First-principles data

Calculations on a bilayer of HfSSe (Se-Hf-S from the bottom) on HfSe$_2$ in AbC AcB stacking (sites lettered from the bottom, anions in capitals, strained to a common lattice) with r2SCAN+rVV10 (remark: not checked against measurements) yield an interlayer spacing between the facing atomic planes of 3.197 Å, an electrostatic potential step (vacuum above minus below) of 128.4 mV, an interlayer shear mode of rigid layers of 12.4 cm-1, an interlayer breathing mode of rigid layers of 27.3 cm-1 and an electron transfer from the lower layer to the upper of -1.30 ×10¹² cm⁻².
Calculations on a bilayer van der Waals heterostructure of MgBr$_2$ on ZrSe$_2$ in the antiparallel AbC AcB configuration (sites lettered from the bottom, anions in capitals, strained to a common lattice) with rev-vdW-DF2 (remark: not checked against measurements; sensitive to the choice of valence shells) yield an interlayer spacing between the facing atomic planes of 3.171 Å.
With optB86b-vdW, we obtain for a vertically stacked bilayer of ZrSSe over GaSe (ZrSSe ordered S-Zr-Se from below) in AbbA BaC stacking (sites lettered from the bottom, anions in capitals, strained to a common lattice) (remark: not checked against measurements; sensitive to the choice of valence shells) an interlayer spacing between the facing atomic planes of 3.135 Å.
With optB86b-vdW, we obtain for a bilayer of SnSSe (Se-Sn-S from the bottom) on HfSe2 in AbC AcB stacking (sites lettered from the bottom, anions in capitals, strained to a common lattice) (remark: not checked against measurements; sensitive to the choice of valence shells) an interlayer spacing between the facing atomic planes of 3.049 Å.
With rev-vdW-DF2, we obtain for a bilayer of PtSSe (Se-Pt-S from the bottom) on ZrS2 in AbC AbC stacking (sites lettered from the bottom, anions in capitals, strained to a common lattice) (remark: not checked against measurements; sensitive to the choice of valence shells) an interlayer spacing between the facing atomic planes of 2.892 Å.
With LDA, we obtain for α-In$_2$Se$_3$-structured bilayer In$_2$S$_3$ with cation coordination 6-4-4-6 and site sequence AcBbA BcCaB from bottom to top (at +4% biaxial strain, sites lettered from the bottom, anions in capitals) (remark: not checked against measurements) an interlayer spacing between the facing atomic planes of 2.718 Å, an electrostatic potential step (vacuum above minus below) of 69.8 mV, an interlayer shear mode of rigid layers of 18.9 cm-1, an interlayer breathing mode of rigid layers of 27.8 cm-1 and a mean electrostatic potential at the upper layer's atoms minus the lower's of 67.7 mV.
With optB86b-vdW, we obtain for the MoSSe/MoSSe bilayer (AbA BcB, bottom layer S-Mo-Se, top layer Se-Mo-S, both read upward) (under a vertical pressure of 4 GPa, sites lettered from the bottom, anions in capitals) (remark: not checked against measurements; sensitive to the choice of valence shells) an interlayer spacing between the facing atomic planes of 2.875 Å.
With r2SCAN+rVV10, we obtain for a bilayer of SnSSe (S-Sn-Se from the bottom) on ZrS$_2$ in AbC AcB stacking (sites lettered from the bottom, anions in capitals, strained to a common lattice) (remark: not checked against measurements) an interlayer spacing between the facing atomic planes of 3.026 Å, an electrostatic potential step (vacuum above minus below) of 322.5 mV, an interlayer shear mode of rigid layers of 18.0 cm-1, an interlayer breathing mode of rigid layers of 34.3 cm-1 and an electron transfer from the lower layer to the upper of -0.12 ×10¹² cm⁻².